[r2SCAN+rVV10] PbZr0.5Ti0.5O3(001) thin-film capacitor (polar tetragonal P4mm phase) with Ir-terminated IrAl(001) electrodes at zero bias (short circuit), 16 cation planes thick, ending in (Zr,Ti)O2 below and PbO above, ordered alloy, CsCl-type IrAl strained to fit the film, abrupt single-domain model, polarized away from the top interface, planes counted from the interface that the polarization points away from (remark: not checked against measurements; the electrode is strained by up to 5.7%): Bader charge averaged over the cations in cation plane 1 = 1.38 e, Bader charge averaged over the cations in cation plane 2 = 2.45 e, Bader charge averaged over the cations in cation plane 3 = 1.40 e, Bader charge averaged over the cations in cation plane 4 = 2.47 e, Bader charge averaged over the cations in cation plane 5 = 1.40 e, Bader charge averaged over the cations in cation plane 6 = 2.47 e
[PBEsol ΔSCF on r2SCAN+rVV10 geometries] α-cristobalite SiO2(101) with 4.9 single silanols per nm², O atom (in a molecule with no bond to the surface; bonded to B and C; accepting an H bond from O; one of 3 alike) of intact adsorbed B(OEt)3, coverage 0.61 per nm² (remark: its lab check passed, but had no case like this): O 1s core-level binding energy (CLBE, from the surface's pre-adsorption vacuum level, aligned to one measured peak) = 538.90 eV, O 1s binding energy shift relative to the substrate peak = 0.96 eV
[RPBE + transition-state theory with r2SCAN vibrations] WSi2 (I4/mmm), W vacancy (remark: the same calculation in r2SCAN missed its lab check on diffusion in compounds): base-10 logarithm of the point-defect diffusivity (cm²/s) at 300 °C for migration within the basal plane = -49.3
[r2SCAN+rVV10] Cl replacing a dangling-bond O with a single Hf back bond near the interface between amorphous HfO2 and monolayer MoS2, 2.0 Å into the amorphous HfO2 from interface 1 (remark: one site in one model; shallow levels aren't counted): charge state stable throughout the bandgap of single-layer MoS2 = 0.00 e